First-principles data

| Crystal | Space group | Case | Theory | Remark | Electron band mass [m_e] |
|---|---|---|---|---|---|
| HfGeZr2S8 | C222 | - | DFT (PBEsol) | - | 0.47 |
| monoclinic GaSc2Y3N6 | P2/m | - | DFT (r2SCAN) | - | 0.30 |
| Hf2SnO6 | P-3m1 | - | DFT (PBEsol) | - | 0.59 |
| spinel Al2CdS4 | Fd-3m | - | PBEsol+D3 | - | 0.45 |
| tetragonal Al2YLuO6 | P4/mmm | - | revPBE | - | 0.46 |
| orthorhombic BAl3As4 | Amm2 | +3% (100) biaxial strain, out-of-plane dimension fixed | GLLB-SC | - | 0.10 |
| orthorhombic CaSrSi | Pnma | - | DFT (PBEsol) | - | 0.18 |
| rutile GeO2 | - | - | DFT (PBE) | - | 0.23 |
| In2B4N3P3 | Amm2 | - | PBE+D3(BJ) | doubtful | 0.49 |
| cubic PdKCsF6 | F-43m | - | DFT (PBEsol) | - | 2.67 |
| HfZrSnO6 | P3m1 | - | r²SCAN+rVV10 | - | 0.68 |
| monoclinic ZnMg5S6 | C2/m | ε_[100] = +2%, uniaxial | DFT (PBEsol) | - | 0.38 |
| tetragonal Zn6K2O7 | P42/mnm | (100) biaxial strain, ε = -1.5% | DFT (r2SCAN) | - | 0.27 |
| monoclinic Al3BiO6 | Cm | - | DFT (PBEsol) | - | 1.19 |
| LiCuS | P63/mmc | +3% biaxial strain in the (0001) plane | DFT (r2SCAN) | - | 0.19 |
| orthorhombic HfSiO4 | Fmmm | - | DFT (PBEsol) | - | 0.77 |